With r2SCAN, we obtain for trigonal CsPdGaF$_6$ in P312 a volume of 19 Å³ per atom.
Calculations on tetragonal Mn$_2$Ni$_9$Zn in P4/mmm with r2SCAN yield a net magnetic moment of 1.0 μB per atom.
Calculations on Ti5Al2 in C2/m with r2SCAN yield a largest spin moment within a sphere of 0.64 μB.
With r2SCAN, we obtain for orthorhombic La$_2$CuSi$_3$ in Fmmm an elastic constant (C44) of 69.0 GPa, an elastic constant (C55) of 78.5 GPa and an elastic constant (C66) of 68.4 GPa.
With r2SCAN, we obtain for tetragonal Ti$_2$Ni$_9$Zn in P4/mmm a quadrupole coupling size (Zn) of 0.575 MHz and a highest NQR line (Zn) of 0.172 MHz.
With r2SCAN+rVV10, we obtain for monoclinic Sr$_2$Sb$_3$ in P2$_1$/c a mean Bader basin volume (Sr) of 20.9 Å³ and a mean Bader basin volume (Sb) of 41.3 Å³.
Calculations on Na5PuO4 in C2/m with r2SCAN yield a sizes of spin moments (with spin-orbit coupling, Pu) of 3.32 μB.
With r2SCAN+rVV10, we obtain for monoclinic RbTlSiSe$_3$ in C2/m a field gradient Vzz (Rb) of 2.83 ×10²¹ V/m², a field gradient's asymmetry (Rb) of 0.11, a quadrupole coupling size (Rb) of 9.15 MHz, a highest NQR line (Rb) of 4.58 MHz, a field gradient Vzz (Tl) of -11.6 ×10²¹ V/m² and a field gradient's asymmetry (Tl) of 0.47.
Calculations on Sr2TaPt7P3 in I-4m2 with r2SCAN yield a bulk modulus of 155 GPa.
With r2SCAN, we obtain for orthorhombic Rb$_2$Ni$_2$PdS$_4$ in Fmmm a mean Bader charge (Rb) of 0.83 e, a mean Bader charge (Ni) of 0.50 e, a mean Bader charge (Pd) of 0.21 e and a mean Bader charge (S) of -0.72 e.
Calculations on triclinic C$_8$H$_{16}$Cl$_2$O$_4$Pu in P$\bar{1}$ with r2SCAN+rVV10 yield a volume of 10 Å³ per atom.
With r2SCAN+rVV10, we obtain for rhombohedral Y$_8$Sn$_3$Te$_4$S in R$\bar{3}$m a reflectance (450 nm) of 33 %, a reflectance (550 nm) of 36 %, a reflectance (633 nm) of 36 % and a reflectance (650 nm) of 36 %.